Simulation summary

| crystal | case | theory | remark | result |
|---|---|---|---|---|
| hexafluorobutadiene adsorbed on bare amorphous InGaZnO4 | coverage 0.86 per nm², intact | HSE06-D3//r2SCAN+rVV10 | not checked against measurements; one small patch, and a learned potential made the glass; a bond of the surface opens | adsorption energy (negative if bound) -3.04 eV |
| bare (100)-oriented silicon surface with asymmetric dimers in a primitive (2×2) pattern | C atom (bonded to H and 2 C, and to Si of the surface; one of 2 alike) of intact adsorbed aniline, coverage 0.85 per nm² | r2SCAN ΔSCF on r2SCAN+rVV10 geometries | - | core-level C 1s binding energy (from the vacuum level of the adsorbate-free surface, calibrated to one measured line) 289.78 eV |
| dissociative electron attachment to gas-phase SiHFBr₂ yielding F⁻ and SiHBr₂ | - | B2GP-PLYP-D3(BJ)//ωB97X-D3(BJ) | not checked against measurements | thermochemical threshold energy at 0 K 3.08 eV |
| electron-impact fragmentation of MoOF gas into the cation MoF⁺ and the atomic anion O⁻ | - | B2GP-PLYP-D3(BJ)//ωB97X-D3(BJ) | not checked against measurements | thermochemical threshold energy at 0 K 13.20 eV |
| interstitial-type O defect near the boundary of non-crystalline Al₂O₃ on non-crystalline InGaZn₄O₇ | 5.4 Å into the amorphous Al2O3 from interface 2, bonded to 1 O at charge +2, bonded to 4 Al at charge -2 | TASK | one site in one model; the defect moves or rebonds away from this site; not converged with the cell's size; its depth differs with its charge; the same calculation in HSE06 missed its lab check | effective correlation energy U (charge -1) -0.55 eV |
| dissociative electron attachment to gas-phase Al(CF₃)Cl₂ yielding Cl⁻ and Al(CF₃)Cl | - | CCSD(T)//ωB97X-D3(BJ) | not checked against measurements | thermochemical threshold energy at 0 K 1.48 eV |
| Ru_Al at the 35.4° Σ27 (1 4̄ 1)/(1̄1 4̄ 5) asymmetric GB in RuAl (CsCl structure) | lowest arrangement found, 3.53 antisite atoms per nm² | RPBE | not checked against measurements | segregation energy from a substitutional site in bulk RuAl (negative if bound) (mean per antisite atom) -0.70 eV |
| hcp Ru(0001) / Rh2Si-terminated MnP-type RhSi(101) junction | listed from the bottom up, matched at 12:3 surface cells, strained by up to 2.1%, close-packed rows parallel | r²SCAN | this method missed its lab check; an idealized interface | work of adhesion (between the lower Ru and the upper RhSi) 3.73 J/m² |
| amorphous In-Ga-Zn oxide (In:Ga:Zn = 1:2:1) | H atom (neighbours Ga at 1.55 Å (which has 3 O); nearest O at 2.72 and 2.84 Å) at an O vacancy holding one H (charge +1; as H on metal; the missing O was bonded to 3 Ga; nearest metals Ga at 1.7 Å, Ga at 2.7 Å, Zn at 3.2 Å, Ga at 3.3 Å and Zn at 3.5 Å) | HSE06 on r2SCAN geometries | such values missed their lab check, which had only other elements; a learned potential made the glass | quadrupole coupling C_Q of ²H 0.078 MHz; field-gradient asymmetry η 0.04 |
| Au + PH₃ dissociation channel of the isolated Au(PH₃) molecule | - | ωB97M-V//ωB97X-D3(BJ) | not checked against measurements | bond dissociation energy at 0 K 0.73 eV |
| one molecule of H₂S on a freestanding graphene monolayer missing one six-membered ring, with one hydrogen atom on each of the 6 pore-edge atoms | - | rev-vdW-DF2 on r2SCAN+rVV10 geometries | r2SCAN+rVV10 missed its lab check on the few such cases measured | adsorption energy (in its physisorption well, negative if bound) -0.280 eV |
| reaction Ru(EtCp)(dmpd)* → Ru(dmpd)* + (EtCp)* on Ru(0001) precovered with 1.3 (EtCp) per nm² | 1.59 nm² cell, dmpd: 2,4-dimethylpentadienyl | harmonic transition-state theory on r2SCAN+rVV10//rev-vdW-DF2 | the same calculation in rev-vdW-DF2 missed its lab check on clean surfaces' barriers; any barrier to entering the layer is left out; DFT didn't follow the whole path; the saddle is mainly another motion than the bond's breaking; may be too fast, as any rise to the separated fragments isn't counted | log10 of the reaction probability per collision from the gas (300 °C, if the layer doesn't block it) -1.7 |